| Crystal | Symmetry | Case | Theory | Remark | Result |
|---|---|---|---|---|---|
| zinc and silicon co-doped GaN, rocksalt phase, at 12.5% and 12.5% of the cation sites, respectively | - | cell and ions relaxed to zero stress, single Ga36Zn6Si6N48 SQS cell | r2SCAN+rVV10 | - | effective coordination number of Ga 5.8; mean bond length of Ga 2.094 Å; effective coordination number of Si 5.7; mean bond length of Si 1.933 Å; effective coordination number of Zn 5.8; mean bond length of Zn 2.171 Å |
| the reaction Cu(cyclo[CH2CH2CHCHCH2CHCHCH])(hfac)* → Cu(hfac)* + cyclo[CH2CH2CHCHCH2CHCHCH]* on Cu(111) | - | hfac: hexafluoroacetylacetonate | harmonic transition-state theory on RPBE//rev-vdW-DF2 | no saddle, as the path falls straight to the products | log10 of the forward rate constant in s⁻¹ (200 °C) 11.5; log10 of the forward rate constant in s⁻¹ (300 °C) 11.6; log10 of the forward rate constant in s⁻¹ (400 °C) 11.6; log10 of the backward rate constant in s⁻¹ (300 °C, per site at unit coverages) 6.0 |
| titanium nitride (TiN) | Fm-3m | randomly distributed Al_Ti substitutional defects, Ti-site fraction 24%, overall site fraction 12.0/100 | PBEsol | - | root-mean-square displacement of the atoms from their lattice sites 0.06 Å; largest principal strain against the perfect crystal at equal volume (in any cell, uncertain by up to 2 points) 0.2 % |
| Zn(iPr)2 adsorbed on α-cristobalite SiO2(101) with 4.9 single silanols per nm² | - | coverage 0.61 × 10¹⁴ cm⁻², molecular state | rev-vdW-DF2//r2SCAN+rVV10 | the same calculation in r2SCAN+rVV10 missed its lab check | adsorption energy (negative if bound) -0.58 eV |
| isolated slab of 4 cation layers cleaved from bulk α-Al2O3 (corundum, R-3c) along the (10-10) plane | - | Miller indices referred to a 4.8 × 4.8 × 13.0 Å cell, clean surface | one-shot HSE06 on r2SCAN+rVV10 orbitals and geometries | not checked against measurements; the film left that phase as it relaxed, and what it became depends on the search | excess energy per surface area (mean of both faces, relative to the crystal) 1.591 J/m²; energy relative to the bulk α (corundum, R-3c) phase 764.1 meV per cation |
| *CH3N(C)CH2 + *O → *CH3N(C)CH + *OH on Ru(0001) | - | - | r2SCAN+rVV10//rev-vdW-DF2 | not checked against measurements | reaction energy (each species adsorbed separately) 0.69 eV |
| a shorted capacitor of tetragonal (P4mm) PbTiO3 (001) between Pt(001) electrodes | - | 17 cation planes thick, ending in TiO2, fcc Pt strained to fit the film, abrupt single-domain model, with Nb in place of all the outermost cations at its top interface, polarized away from the top interface | PBEsol with a finer k-mesh on r2SCAN+rVV10 geometries | the same calculation in HSE06 missed its lab check; a band edge may be pinned at the Fermi level | electron barrier (interface that the polarization points away from) 0.31 eV; electron barrier (interface that the polarization points toward) 0.37 eV; hole barrier (interface that the polarization points away from) 1.39 eV; hole barrier (interface that the polarization points toward) 1.33 eV |
| gas-phase reaction Si(OMe)4 + HF → SiF(OMe)3 + MeOH | - | - | r2SCAN-D4//PBE0-D3(BJ) | not checked against measurements | reaction enthalpy at 298 K -38.9 kJ/mol |
| clean (-111) face of HfO2 in the monoclinic phase | - | F atom (bonded to S; one of 5 alike) of intact adsorbed SF6, adsorbed at an areal density of 0.76/nm² | r2SCAN on r2SCAN+rVV10 geometries | less sure, as electrons probably drifted into a level that the hole pulls down | Bader charge of F (with the core hole, counting its charge) 0.05 e; adsorbate's gain of Bader electrons with the core hole (which overstates the charge transfer) 0.26 |
| amorphous oxide with a metal composition of In:Ga:Zn = 5:1:6 | - | O atom (bonded to 2 In and 1 Zn; 2.68 Å from the defect) at interstitial H (charge -1; as a hydroxyl; nearest metals In at 2.6 Å, Zn at 2.6 Å, In at 2.7 Å, Zn at 2.7 Å and In at 2.8 Å) | HSE06 on r2SCAN geometries | such values missed their lab check; a learned potential made the glass; the structure isn't a minimum in HSE06; it may ionize in a larger cell; metals trap two of the electrons, and in HSE06 such forms are almost never as stable as charge +1 | quadrupole coupling C_Q of ¹⁷O 5.31 MHz |
| Ta4N3 | I4/mmm | Cu on the Ta site (Cu_Ta), ordered alloy, lowest-energy inequivalent site, rich limits from the pure elements or spontaneous vacancy formation, competing phases ignored | PBEsol on r2SCAN geometries | not checked against measurements | solution energy (Ta-rich, Cu from bulk Cu) 1.80 eV; solution energy (N-rich, Cu from bulk Cu) 0.79 eV |
| pristine AlN(10-10) after adsorption of 9.7 HBr/nm² | - | surface area of 0.93 nm² per cell | r2SCAN+rVV10 | a rebuilt layer, which a real surface needn't reach | mean Bader charge before the modification (surface N bonded to 1 H of the added atoms) -2.45 e; mean Bader charge after the modification (surface N bonded to 1 H of the added atoms) -2.08 e; mean length of the intact back bonds to Al before the modification (surface N bonded to 1 H of the added atoms) 1.829 Å; mean length of the intact back bonds to Al after the modification (surface N bonded to 1 H of the added atoms) 1.875 Å |
| amorphous oxide with a metal composition of In:Ga:Zn = 2:2:1 | - | In atom (bonded to 6 O; 2.49 Å from the defect) at interstitial H (charge +1; as a hydroxyl; nearest metals Ga at 2.4 Å, In at 2.5 Å, Zn at 2.8 Å, Ga at 2.9 Å and In at 3.4 Å) | LAK on r2SCAN geometries | such values missed their lab check, which had only other elements; a learned potential made the glass | quadrupole coupling C_Q of ¹¹⁵In 296 MHz |
| the gas-phase dissociation SnH(vinyl)⁻ → Sn(vinyl)⁻ + H | - | - | ωB97M-V//ωB97X-D3(BJ) | not checked against measurements | dissociation energy at 0 K 2.69 eV |
| reaction cyclo[C(CHCH)CHCHCHCH]* → cyclo[C(CCH)CHCHCHCH]* + H* on CoAl(110) | - | - | non-spin-polarized r2SCAN+rVV10//rev-vdW-DF2 in VASP | the same calculation in rev-vdW-DF2 missed its lab check; these minima needn't be the lowest | forward barrier from the local minimum just before the transition state 0.580 eV; reverse barrier from the local minimum just after the transition state 0.990 eV |
| clean Mo(110) | - | surface Mo atom (bonded to H and 10 Mo, and to 2 C and Ru of the adsorbate; 0.3 Å above the adsorbate-free surface's top heavy atom) beside intact adsorbed RuCpEt(CO)2, adsorbed at an areal density of 0.89/nm² | r2SCAN on r2SCAN+rVV10 geometries | - | Bader charge of Mo (ground state) 0.49 e; Bader charge of Mo (with the core hole, counting its charge) 0.03 e |
| H2 on 1 ML OH-capped 4H-SiC(0001) (one OH atop each top Si) | - | coverage 1.02 × 10¹⁴ cm⁻², molecular state | r2SCAN+rVV10 | an idealized termination | deformation energy of the surface 0.00 eV; deformation energy of the adsorbate 0.00 eV; interaction energy of the deformed adsorbate and surface -0.05 eV; nonlocal dispersion term of the adsorption energy -0.03 eV; zero-point energy change on adsorption 0.05 eV; highest harmonic wavenumber of the adsorbate 4391 cm-1 |
| gaseous CoH2Cl | - | name: chlorodihydridocobalt | PBE0-D3(BJ)//ωB97X-D3(BJ) | not checked against measurements; a ground state's spin is unsure; a species has a lower, rearranged form | adiabatic ionization energy (the cation is rearranged) 6.68 eV; vertical electron affinity 1.79 eV; adiabatic electron affinity 3.53 eV |
| trigonal yttrium oxyfluoride | - | C interstitial (C_i) | r2SCAN with HSE06 band edges | a lower state may be missing | zero phonon line (electron capture at charge +2) 3.56 eV; relaxation energy (electron capture at charge +2) 1.47 eV; mean phonon energy (electron capture at charge +2) 78 meV; lower bound on the Huang Rhys factor (electron capture at charge +2) 18.9; classical barrier to nonradiative capture (electron capture at charge +2) 0.74 eV; emission width at 300 K (electron capture at charge +2) 0.84 eV |
| dissociative attachment of a free electron to H3PO3 (gas phase, products PO(OH)2⁻ and H) | - | parent molecule: phosphonic acid | B2GP-PLYP-D3(BJ)//ωB97X-D3(BJ) | not checked against measurements | thermochemical threshold energy at 0 K 1.54 eV |
| single WSe2 sheet on a polar monolayer In2S3 substrate of the α-In2Se3 structure type | - | √3×√3 polar layer rotated 30° and strained to the 2×2 WSe2 lattice, with its polarization and tetrahedrally coordinated side toward the overlayer | r2SCAN+rVV10 | not checked against measurements | valence band maximum relative to the vacuum above (at K in the supercell's folded zone) -5.349 eV; share of the valence band maximum on layer 1 from the bottom 0.00 %; share of the valence band maximum on layer 2 from the bottom 100 %; conduction band minimum relative to the vacuum above (at Γ in the supercell's folded zone) -3.938 eV; share of the conduction band minimum on layer 1 from the bottom 94 %; share of the conduction band minimum on layer 2 from the bottom 6 % |
| the reaction AlCpI* → AlI* + (Cp)* on Al-terminated γ-TiAl(110) | - | - | RPBE//rev-vdW-DF2 | - | activation barrier from the adsorbed reactant 0.38 eV |
| Os2Al3-type Ru2Al3(001), Al termination, smooth bare surface | - | (Ru) subsurface layer 1.26 Å below the top layer as cut, p(1×1) cell | r2SCAN | not checked against measurements | fraction of electrons reflected into another band 0.00 |
| a-In-Ga-O (cation ratio In:Ga = 1:1) | - | O atom (bonded to 4 In; 2.77 Å from the defect) at an O vacancy holding two H (charge +2; as one H on metal and a hydroxyl; the missing O was bonded to 1 In and 2 Ga; nearest metals Ga at 1.6 Å, In at 2.1 Å, Ga at 2.7 Å, Ga at 3.0 Å and In at 3.2 Å) | r2SCAN | such values missed their lab check; a learned potential made the glass; the sign means little, as η is near 1 | quadrupole coupling C_Q of ¹⁷O 2.05 MHz; field-gradient asymmetry η 0.90 |
| the reactant complex of the gas-phase protolysis Ir(acac)(CO)2 + HCOOH → Ir(HCOO)(CO)2 + Hacac | - | singlet; Hacac: acetylacetone (enol), acac: acetylacetonate | PBE0-D3(BJ)//ωB97X-D3(BJ) | not checked against measurements | enthalpy at 298 K relative to the separated reactants -29.9 kJ/mol |
| gas-phase DI channel e⁻ + SiCl2(NCO) → 2e⁻ + SiCl(NCO)⁺ + Cl | - | - | CCSD(T)//ωB97X-D3(BJ) | not checked against measurements | thermochemical threshold energy at 0 K 12.19 eV |
| IGZO (InGaZnO4) | P2/m | Zn vacancy defect (Vac_Zn), cation-ordered cell, M = 0 μB at charge 0, M = 1 μB at charge -1, metastable structure in charge state 0 | HSE06 | one charge is never the lowest (negative U); may be a broken-symmetry spin state; such values missed their lab check | effective phonon energy (charge 0, along the 0/-1 configuration coordinate) 25 meV; relaxation energy (charge -1, from the geometry of charge 0) 0.97 eV; Huang Rhys factor (charge -1, from the geometry of charge 0) 28; effective phonon energy (charge -1, along the 0/-1 configuration coordinate) 29 meV; emission width at 0 K (electron capture at charge 0) 0.39 eV |
| cubic gallium arsenide | - | O on the As site (O_As), net charge +1 per defect, number density 1 x 10^20/cm^3, scattering by free charge carriers excluded | HSE06 (partly with r2SCAN force constants) + T-matrix and Boltzmann transport | the same calculation in r2SCAN missed its lab check on dopants that give free carriers | lattice thermal conductivity at 300 K (with only the defect's mass change) 39.5 W/(m K) |
| (2×1)-reconstructed Si(100) surface with each dimer atom capped by a single H | - | band of the C-H stretch of CH bonded to two C and Ru (5 modes per cell) at the reacting site after the step Si-H* + RuCp2 → Si-Ru(C5H5)* + CpH, in-plane cell area of 1.2 nm² | PBEsol | not checked against measurements; the product may have lower forms; rough, from few k-points | infrared intensity (per cell, summed over both in-plane directions) 65 km/mol |
| LuPdAl | P-62m | - | PBEsol | not checked against measurements; the lattice has imaginary phonons at 295 K in one or more functionals | product ρλ of resistivity and mean free path (constant mean free path, along a) 18.7 ×10⁻¹⁶ Ω m²; product ρλ of resistivity and mean free path (constant mean free path, along c) 7.78 ×10⁻¹⁶ Ω m²; product ρλ of resistivity and mean free path (constant mean free path, averaged over directions) 12.7 ×10⁻¹⁶ Ω m² |
| amorphous In-Zn oxide (In:Zn = 5:1) | - | In atom (bonded to 5 O at 2.07 to 2.28 Å), defect-free, quenched sample 2 | r2SCAN with semicore states | such values missed their lab check, which had only other elements; a learned potential made the glass | quadrupole coupling C_Q of ¹¹⁵In 107 MHz |
| cleavage of the Si–O bond by aqueous F⁻ in the Si(OH)3-OSiH3 cluster model of SiO2 | - | associative attack at 1 molar etchant, with 2 more water molecules included explicitly | DLPNO-CCSD(T)/CBS//B3LYP-D4 plus ωB97M-V/SMD solvation | this method missed its lab check; the change with temperature is unreliable | log10 of the Eyring rate per bond in s⁻¹ (80 °C, 1 mol/L of etchant) 5.2 |